First-principles data

With LDA on r2SCAN+rVV10 geometries, we obtain for a proton bound to O at the head-to-tail 90° domain wall on (011) in polar orthorhombic (Pca21) Hf0.5Zr0.5O2 (a twin that exchanges b and c, by the operation (a,c,b), cations ordered in planes that alternate along a, charge +1, defect at (0.25, 0.75, 0.75) of the non-polar parent's cell, 3-fold O site, one defect per 75 Å² of wall) (remark: not checked against measurements; the periodic cell distorts the wall's potential step; uncorrected for its images' field, which can attract the wall) an absolute energy difference between the two domains of 0.000 eV. Calculations on substitutional La on the Zr site with a paired O vacancy at the 180° domain boundary on the (100) plane in polar Pca2₁ ZrO2 (with the tetragonal pattern reversed and the polar layers in register, charge +1, defect at (0, 0, 0) and (-0.25, -0.25, 0.25) of the non-polar parent's cell, 3-fold O site, one defect per 51 Å² of wall) with PBEsol on r2SCAN+rVV10 geometries (remark: not checked against measurements; uncorrected for its images' field, which can attract the wall) yield an absolute energy difference between the two domains of 0.004 eV. Calculations on the Gd_Hf point defect in Pca21-Hf0.5Zr0.5O2, located at the 90° domain wall (head-to-tail configuration, wall plane (011)) (a twin that exchanges b and c, by the operation (a,c,b), cations ordered in planes that alternate along a, charge -1, defect at (0, 0, 0) of the non-polar parent's cell, one defect per 75 Å² of wall) with HSE06 on r2SCAN+rVV10 geometries (remark: not checked against measurements; the periodic cell distorts the wall's potential step; uncorrected for its images' field, which can attract the wall) yield an absolute energy difference between the two domains of 0.002 eV.